Calculated properties

Within DFT-HSE06, a random solid solution of Ni₀.₃₇₅Mg₀.₆₂₅O [Fm-3m] is found to have a calculated band-gap energy of 5.00 eV.
A random solid solution of Ni₀.₂₅Zn₀.₇₅WO₄ [P2/c] was studied in r2SCAN+U, where its mixing energy equals 0.5 meV atom⁻¹, its interaction parameter Ω equals 0.016 eV per shared site, its net spin magnetic moment per atom equals 0.00 μ_B/atom, its density ρ equals 7.91 g/cm³ and its unit-cell volume increase over the Vegard value equals 0.0 %.
Ba vacancy in BaPdTeO6 [P312] was studied in r2SCAN with HSE06 band edges, where its zero-phonon transition energy for electron capture by the q = -1 defect equals 2.38 eV, its Franck–Condon relaxation energy on electron trapping by the -1 charge state equals 0.58 eV, its mean phonon energy ħω for electron capture at q = -1 equals 57 meV, its lower-bound estimate of the Huang–Rhys parameter S for electron trapping in charge state -1 equals 10.1, its classical barrier for electron capture by multiphonon emission at a center of charge -1 equals 1.39 eV and its peak emission energy E_em for electron capture at charge -1 (if radiative) equals 1.80 eV.
Ti interstitial migration in zircon-type ZrSiO₄ (q=+4) was studied in DFT-r2SCAN (remark: In r2SCAN a form with the displaced host atom further from the guest, or the host further rearranged, lies up to 0.6 eV below the lowest compact form; this method missed its lab check), where its migration energy barrier in the [0 0 1] direction equals 0.59 eV.
The (100) face of C15 HfCo₂ (Hf-terminated, with 2 Co beneath) was studied in DFT-r2SCAN, where its vacuum work function equals 3.44 eV.
Within DFT-r2SCAN, a dilute Ga solute in Ti5Ge3 [P63/mcm] (remark: it replaces Ge) is found to have an enthalpy of solution at saturation of -0.04 eV and a solute relaxation volume of 0.6 Å³ per solute atom.
Within DFT-HSE06, a substitutional B impurity at the Ga site complexed with interstitial N in wurtzite GaN is found to have a binding energy of the complex (Fermi energy at the valence band edge, positive = bound) of 1.76 eV, a binding energy of the complex (Fermi energy at mid-gap, positive = bound) of 1.13 eV, a binding energy of the complex (Fermi energy at the conduction band edge, positive = bound) of 1.64 eV and a binding energy of the complex (neutral defects, positive = bound) of 1.53 eV.
Within DFT-r2SCAN, the (100) surface of MgGa2O4 [P4122] (ending in half a plane of Ga2O4 over MgGa3O4, from the bulk band edges) is found to have an E_vac − E_CBM of 4.15 eV.
The Tb vacancy in alpha-Tb₂S₃ (4c site (0.19, 0.25, 0.5), most favorable growth conditions for this defect) was studied in r2SCAN with HSE06 band edges (remark: further charges may be stable), where its midgap formation energy equals 2.04 eV.
Within r2SCAN with HSE06 band edges, interstitial N in Al17O21N3 [P1] (remark: further charges may be stable) is found to have a FWHM at 300 K of the luminescence from hole capture by a centre of charge -1 of 0.88 eV.
Within DFT-r2SCAN, a single scandium impurity atom in monoclinic NiPd₃Si₄ [P2₁/m] (remark: it replaces Si) is found to have an enthalpy of solution at saturation of 1.57 eV and a solute relaxation volume of 6.3 Å³ per solute atom.
A substitutional F impurity at the S site in orthorhombic LaS₂ (Wyckoff 4c, x = 0.1, y = 0.25, z = 0.66) was studied in DFT-HSE06, where its ε(-1/+1) − E_v equals 1.00 eV and its E_c − ε(-1/+1) equals 0.30 eV.
The F vacancy in orthorhombic MgGaF₅ [C222₁] (Wyckoff 8c, x = 0.2, y = 0.1, z = 1.0) was studied in r2SCAN with HSE06 band edges (remark: further charges may be stable), where its FWHM at 300 K of the luminescence from hole capture by a centre of charge 0 equals 0.93 eV.
O vacancy in Y2O2Te [I4/mmm] (in the growth that favours it most) was studied in r2SCAN with HSE06 band edges (remark: further charges may be stable), where its ΔE_f(q = +2) with the Fermi energy at the VBM equals -1.75 eV, its ΔE_f(q = +1) with the Fermi energy at the VBM equals -1.23 eV and its ΔE_f(q = 0) with the Fermi energy at the VBM equals 0.17 eV.
Within r2SCAN with HSE06 band edges, a substitutional Eu impurity at the Ho site in trigonal Li₃HoSb₂ [P-3m1] (at the chemical potential limit most favorable to the defect) (remark: further charges may be stable; Its formation energy is below zero at every Fermi level, so either the crystal takes up this defect in bulk, or a competing phase that would limit it isn't listed) is found to have a ΔE_f(q = -1) with the Fermi energy at the VBM of -0.18 eV.
The (211) surface of CsCl-type CsI [Pm-3m] (ending in half a plane of CsI over CsI) was studied in r2SCAN+rVV10, where its γ_surf equals 0.23 J/m^2.
V on Zn's site in ZnAl2Te4 [I-4] was studied in r2SCAN+rVV10 with HSE06 band edges (remark: further charges may be stable), where its zero-phonon transition energy for electron capture by the q = +1 defect equals 1.59 eV, its Franck–Condon relaxation energy on electron trapping by the +1 charge state equals 0.25 eV, its mean phonon energy ħω for electron capture at q = +1 equals 23 meV, its lower-bound estimate of the Huang–Rhys parameter S for electron trapping in charge state +1 equals 10.8, its classical barrier for electron capture by multiphonon emission at a center of charge +1 equals 1.75 eV and its peak emission energy E_em for electron capture at charge +1 (if radiative) equals 1.33 eV.
A substitutional F impurity at the S site in wurtzite-kesterite Cu₂ZnSiS₄ (2a site at (0.62, 0.14, 0.99)) was studied in DFT-HSE06, where its ε(-1/+1) − E_v equals 1.97 eV and its E_c − ε(-1/+1) equals 1.08 eV.
Within DFT-r2SCAN, the (111) face of NbO-type MoN (terminated by half a layer of N, with Mo beneath) is found to have an isotropic surface stress f (tensile positive) of -2.8 N/m.
The Br vacancy in monoclinic C₈H₁₂Br₂O₄ [P2₁/c] was studied in DD-RSH-CAM, where its ε(0/+1) − E_v equals 3.52 eV, its E_c − ε(0/+1) equals 4.72 eV, its ε(-1/0) − E_v equals 6.17 eV and its E_c − ε(-1/0) equals 2.08 eV.
A Ga antisite on the Na site in hexagonal K₆Na₃GaSb₄ [P6₃/mmc] was studied in r2SCAN+rVV10 with HSE06 band edges (remark: further charges may be stable), where its FWHM at 300 K of the luminescence from electron capture by a centre of charge +1 equals 0.33 eV.
The O vacancy in monoclinic Bi₅O₇(NO₃) [P2₁/c] (crystallographic site 4e, x/a = 0.48, y/b = 0.74, z/c = 0.72) was studied in DFT-HSE06 (remark: further charges may be stable), where its ε(0/+2) − E_v equals 2.44 eV and its E_c − ε(0/+2) equals 1.47 eV.
Within r2SCAN with HSE06 band edges, Li on Ca's site in CaMgSe2 [R-3m] (in the growth that favours it most) (remark: further charges may be stable) is found to have a midgap formation energy of -0.61 eV.
The (001) face of orthorhombic Dy₂CuGe₆ [Amm2] (Dy-terminated, with Ge beneath) was studied in DFT-r2SCAN, where its vacuum work function equals 2.49 eV.